Computed values

| Formula | Symmetry | System | Method | Minimum swap energy ΔE_swap over pairs of unlike atoms [eV] |
|---|---|---|---|---|
| Ca2Pd2Al | C2/c, monoclinic | - | DFT-r2SCAN | 1.34 |
| NiCr2O4 | Imma, orthorhombic | - | r2SCAN+U | 1.42 |
| Ag2BeGeS4 | I-4 | - | DFT-r2SCAN | 1.10 |
| BaCaBi | I4/mmm, tetragonal | - | r2SCAN+rVV10 | 1.04 |
| SrGa2As2 | P63/mmc | elements: metals | DFT-r2SCAN | 2.57 |
| YNiAl4Ge2 | R-3m | elements: metals | DFT-PBEsol | 1.58 |
| SmPtCd | P-62m | - | DFT-r2SCAN | 1.03 |
| Na2Sn2Se3 | I213, cubic | - | r2SCAN+rVV10 | 0.09 |
| GdPt2In5Sn2 | I4/mmm, tetragonal | - | DFT-r2SCAN | -0.10 |
| FeNiSi | Pnma, orthorhombic | - | DFT-r2SCAN | 0.48 |
| CuGaSeS | I212121, orthorhombic | - | DFT-r2SCAN | 1.08 |
| ordered CdTe0.5S0.5 | Cm, monoclinic | elements: metals | r2SCAN+rVV10 | 3.48 |